NaSn2(AsO4)3 (R-3c) was studied in r²SCAN, where its EFG V$_{zz}$ (Na) equals -0.91 ×10²¹ V/m², its Na quadrupolar asymmetry parameter η$_{Q}$ equals 0.00, its absolute value of the nuclear quadrupole coupling constant of sodium equals 2.30 MHz, its highest NQR transition frequency for Na equals 1.15 MHz, its EFG V$_{zz}$ (Sn) equals 0.076 ×10²¹ V/m² and its Sn quadrupolar asymmetry parameter η$_{Q}$ equals 0.00.
CoPaO4 (P4/nbm) was studied in r2SCAN+U, where its NN Co–O separation equals 1.89 Å and its NN Pa–O separation equals 2.29 Å.
Within r2SCAN with spin–orbit coupling, rhombohedral Ga$_{2}$MgO$_{6}$Sn (R3) is found to have a r2SCAN-calculated gap including spin-orbit effects of 3.28 eV.
Within r²SCAN, SrRhPt2Ga4 (R-3m) is found to have a width of the energy range where the principal components of Re ε differ in sign of 0.00 eV and an average interband ε₂ between 800 and 2500 nm of 26.